Computed values

## w-AlN
GW (G0W0 from r2SCAN) results
calculated band gap: 6.36 eV
experiment: band gap 6.23 eV (wurtzite, direct)

## cubic Os₂VGa (Fm3̄m, #225)
r2SCAN+rVV10 results
crystallographic density Dx: 15.41 g/cm³
energy above the convex hull of competing phases: -39 meV atom⁻¹
cohesion energy: 6.61 eV/atom
DOS(EF): 0.17 per eV per atom

## orthorhombic YFeCo (Imma, #74)
DFT-r2SCAN results
current spin polarization: 19 %
minimum directional plasma frequency: 3.17 eV
free-carrier plasma frequency along the direction where it is highest: 3.76 eV
ρλ: 17.8 10⁻¹⁶ Ω m²
resistivity × electron MFP, best axis: 14.5 10⁻¹⁶ Ω m²
resistivity × electron MFP, worst axis: 20.9 10⁻¹⁶ Ω m²

## tetragonal NbTe₄ (P4/mcc, #124)
r2SCAN+rVV10 results
lowest plasma energy ħω_p over all polarisations: 1.93 eV
integrated solar absorptance A_sol of an optically flat surface: 56 %
red-green coordinate a* minus yellow-blue coordinate b*: 1